{"compound": "methylated a-SiO2 (SiOCH model) with 2.8 Si-CH3 and 1.4 OH per nm²", "system": "tetrakis(dimethylamido)hafnium adsorbed on a full inhibitor layer of bis(dimethylamino)dimethylsilane (bound by SiMe2(NMe2)2 + H* → SiC4H12N* + C2H7N; 0.7 per nm²), lateral cell area 1.45 nm², under 10 Pa of gas", "method": "transition-state theory on r²SCAN+rVV10", "remark": "not checked against measurements; one patch of a glass that a learned potential made; the slab may have a lower form; with estimated vibrations", "log10 of the equilibrium fractional coverage of the molecular (non-dissociated) precursor state at 250 °C, ignoring its reactions": -8.2}
{"compound": "bare W(110) slab", "system": "tetrakis(dimethylamido)molybdenum adsorbed on a full inhibitor layer of aniline (bound by aniline → C6H6N* + ½ H2; 2.0 per nm²), lateral cell area 1.48 nm², under 10 Pa of gas", "method": "transition-state theory on r²SCAN+rVV10", "remark": "not checked against measurements; with estimated vibrations", "log10 of the equilibrium fractional coverage of the molecular (non-dissociated) precursor state at 250 °C, ignoring its reactions": -6.4}
{"compound": "bare Ru(0001) slab", "system": "tetrakis(dimethylamido)hafnium adsorbed on a full inhibitor layer of CF3COOH (bound by CF3COOH → C2O2F3* + ½ H2; 6.3 per nm²), less one molecule per cell,, lateral cell area 1.57 nm², under 10 Pa of gas", "method": "transition-state theory on rev-vdW-DF2//r²SCAN+rVV10", "remark": "not checked against measurements; the adsorbed precursor is ionized, so this holds only at about one per cell; with estimated vibrations", "log10 of the equilibrium fractional coverage of the molecular (non-dissociated) precursor state at 250 °C, ignoring its reactions": -8.8}
{"compound": "amorphous Si3N4 with 4.3 NH2 and 4.3 NH per nm²", "system": "HfCl4 adsorbed, 1.16 nm² cell, gas at 10 Pa", "method": "transition-state theory on ωB97M-V//r²SCAN+rVV10", "remark": "not checked against measurements; one patch of a glass that a learned potential made; the slab has a lower form", "log10 of the equilibrium fractional coverage of the molecular (non-dissociated) precursor state at 250 °C, ignoring its reactions": 0.0}
{"compound": "amorphous HfO2 surface with an OH density of 6.7 nm⁻²", "system": "bis(ethylcyclopentadienyl)ruthenium adsorbed on a full inhibitor layer of bis(dimethylamino)dimethylsilane (bound by SiMe2(NMe2)2 + H* → SiC4H12N* + C2H7N; 1.7 per nm²), lateral cell area 1.19 nm², under 10 Pa of gas", "method": "transition-state theory on HSE06-D3(BJ)//r²SCAN+rVV10", "remark": "not checked against measurements; one patch of a glass that a learned potential made; with estimated vibrations", "log10 of the equilibrium fractional coverage of the molecular (non-dissociated) precursor state at 250 °C, ignoring its reactions": -6.5}
{"compound": "clean (100) surface of TiN", "system": "1-hexene adsorbed, lateral cell area 1.16 nm², under 10 Pa of gas", "method": "transition-state theory on optB88-vdW//r²SCAN+rVV10", "remark": "not checked against measurements; crowded by its periodic images", "log10 of the equilibrium fractional coverage of the molecular (non-dissociated) precursor state at 250 °C, ignoring its reactions": -5.7}
{"compound": "bare Cu(111)", "system": "tricarbonyl(trimethylenemethane)ruthenium adsorbed on a full inhibitor layer of hexafluoroacetylacetone (enol) (bound by Hhfac → C5HO2F6* + ½ H2; 2.7 per nm²), less one molecule per cell,, 1.48 nm² cell, gas at 10 Pa", "method": "transition-state theory on r²SCAN+rVV10", "remark": "not checked against measurements; the inhibitors move aside, over an unknown barrier; with estimated vibrations", "log10 of the equilibrium fractional coverage of the molecular (non-dissociated) precursor state at 250 °C, ignoring its reactions": -0.8}
{"compound": "amorphous Al2O3 with 7.2 OH per nm²", "system": "(dimethylamino)dimethyl(octyl)silane adsorbed, 2.22 nm² cell, gas at 10 Pa", "method": "transition-state theory on r²SCAN+rVV10", "remark": "not checked against measurements; crowded by its periodic images; one patch of a glass that a learned potential made; the slab has a lower form", "log10 of the equilibrium fractional coverage of the molecular (non-dissociated) precursor state at 250 °C, ignoring its reactions": -3.0}
{"compound": "amorphous WO3 with 4.1 OH per nm² (a model of tungsten's native oxide)", "system": "acetylacetone (enol) adsorbed, 1.46 nm² cell, gas at 10 Pa", "method": "transition-state theory on ωB97M-V//r²SCAN+rVV10", "remark": "not checked against measurements; one patch of a glass that a learned potential made", "log10 of the equilibrium fractional coverage of the molecular (non-dissociated) precursor state at 250 °C, ignoring its reactions": -5.1}
{"compound": "bare Mo(110)", "system": "isopropanol adsorbed, 1.12 nm² cell, gas at 10 Pa", "method": "transition-state theory on optB88-vdW//r²SCAN+rVV10", "remark": "not checked against measurements", "log10 of the equilibrium fractional coverage of the molecular (non-dissociated) precursor state at 250 °C, ignoring its reactions": -2.8}